Calculated properties

compound, space group, case, theory, remark, result
SnGe3S2TeSe, Pm, "superlattice, 1/1 stacking", rev-vdW-DF2, -, V/N 24.6 Å3/atom
MnCdPI, P3m1, -, DFT-PBEsol, -, D(E) averaged from about 0.4 eV below to about 0.4 eV above E_F 0.451 states/eV per atom; degree of spin polarisation around E_F -14.09 %; largest single-site spin moment (m_max) 3.800 Bohr magnetons
niobium tungsten rhenium phosphide (NbWRe2P4), Pmm2, "superlattice, 1/1 stacking", PET-OMAD-S (machine-learned potential), -, formation energy per atom -0.52 eV atom⁻¹
NbTaCS, Imm2, -, DFT-PBEsol, "doubtful: the average over energy may be far from the value at the Fermi level itself, and can even change the other way", D(E) averaged from about 0.4 eV below to about 0.4 eV above E_F 0.185 states/eV per atom
Ga2SbBi, R3m, -, DFT-PBEsol, -, D(E) averaged from about 0.4 eV below to about 0.4 eV above E_F 0.078 states/eV per atom
ordered Ta0.5Nb0.5P, Imm2, -, DFT-PBE, -, V/N 16.0 Å3/atom
gamma′-Co3Nb, -, -, DFT-PBEsol, -, V/N 11.5 Å3/atom
InLiO, P4/mmm, -, DFT-PBE, -, cell parameter a 3.027 angstrom; c-axis lattice parameter 4.514 angstrom; theoretical density 5.530 g/cm3; average nearest-neighbor distance 2.179 angstrom; average bond length from Li to its 4 closest atoms 2.141 angstrom